First-principles data

When the reaction Ru(cymene)(chd·H)* + H2 → RuH(cymene)(chd·H)* + H* (with that H on an atom that held the fragment) on amorphous HfO₂ with 6.7 OH/nm² after O-H* + Ru(cymene)(chd) → O-Ru(cymene)(chd·H)* (1.19 nm² supercell, gas pressure 10 Pa) is calculated with transition-state theory on ωB97M-V//r2SCAN+rVV10 (remark: not checked against measurements; a lower path may exist; one patch of a glass that a learned potential made; with estimated vibrations), the log10 of the rate constant from the adsorbed state in s⁻¹ at 250 °C is -5.3.